DFT results

We ran r2SCAN on an atomically thin sheet of W3Ta2S10 (Cm, No. 8) (2-layer) and found that its work function φ is 5.92 eV.

We ran HSE06 on the (10-10) surface of Ta5Mo (P-3m1) (8.0 Å film) and found that its work function φ is 3.76 eV.

When the (110) surface of ScIrCoIn (F-43m) (8.9 Å film) is calculated with OFR2, the work function φ is 4.16 eV.

We ran TM on a (110)-oriented surface of CoRuMnV (F-43m, No. 216) (slab thickness = 8.2 Å) (remark: doubtful) and found that its work function φ is 4.83 eV.

We ran HSE06 on a (110)-oriented surface of Al3Cu2Rh (P4/mmm, No. 123) (slab thickness = 10.7 Å) and found that its work function φ is 4.74 eV.

We ran HSE06 on the (100) surface of V3Ru4Ni (I4/mmm) (4.2 Å film) and found that its work function φ is 4.80 eV.

When the (10-10) surface of FePt5 (P-62m) (4.1 Å film) is calculated with HSE03, the work function φ is 4.95 eV.

We ran r2SCAN+SOC on a (11-20)-oriented surface of ZrHfN (P3m1, No. 156) (slab thickness = 14.5 Å) and found that its work function φ is 3.08 eV.

We ran PBEsol on a (100)-oriented surface of Ni2UP2 (I4/mmm, No. 139) (slab thickness = 5.6 Å) (remark: doubtful) and found that its work function φ is 4.01 eV.

We ran PBEsol on the (110) surface of Ti4MoBi (C2/m) (12.9 Å film) and found that its work function φ is 3.95 eV.

We ran HISS on a (100)-oriented surface of PdRh2Si2 (P4/mbm, No. 127) (slab thickness = 13.8 Å) and found that its work function φ is 4.70 eV.

We ran r2SCAN on a (001)-oriented surface of InTi8 (I4/mmm, No. 139) (slab thickness = 3.9 Å) and found that its work function φ is 3.71 eV.